Calculated properties

According to Boltzmann equation in PET-OMat, on a structure that the potential relaxed and DFT didn't, trirutile Ta$_{2}$VO$_{6}$ (temperature: 300, grain: 50) (remark: without scattering by spins) has a BTE-calculated LTC along the b axis at room temperature using a machine-learning force field (MLFF) of 8.47 W/(m·K), a lattice thermal conductivity κ$_{L}$ in the c direction at room temperature from the phonon BTE with a machine learning interatomic potential of 6.83 W/(m·K) and an average lattice thermal conductivity at room temperature for a grain size of 50 nm (BTE, machine-learning potential) of 4.50 W/(m·K).

According to Boltzmann equation in PET-OMat, on a structure that the potential relaxed and DFT didn't, AlMoO3 in P63/mmc (temperature: 300, grain: 20) (remark: without scattering by spins) has a BTE-calculated LTC along the b axis at room temperature using a machine-learning force field (MLFF) of 63.86 W/(m·K), a lattice thermal conductivity κ$_{L}$ in the c direction at room temperature from the phonon BTE with a machine learning interatomic potential of 38.76 W/(m·K) and an average lattice thermal conductivity at room temperature for a grain size of 20 nm (BTE, machine-learning potential) of 12.63 W/(m·K).

According to Boltzmann equation in PET-MAD, on a structure that the potential relaxed and DFT didn't, YReB2 in Pnma (temperature: 300) (remark: without scattering by electrons; metallic, and in good metals electrons carry most of the heat; the lattice part leaves out scattering by electrons, so may be too high) has a BTE-calculated LTC along the b axis at room temperature using a machine-learning force field (MLFF) of 22.14 W/(m·K) and a lattice thermal conductivity κ$_{L}$ in the c direction at room temperature from the phonon BTE with a machine learning interatomic potential of 21.76 W/(m·K).

At the Boltzmann equation in PET-OMat, on a structure that the potential relaxed and DFT didn't level, NaMoO2 in R-3m (temperature: 300) (remark: without scattering by spins) shows a BTE-calculated LTC along the b axis at room temperature using a machine-learning force field (MLFF) of 19.54 W/(m·K) and a lattice thermal conductivity κ$_{L}$ in the c direction at room temperature from the phonon BTE with a machine learning interatomic potential of 4.81 W/(m·K).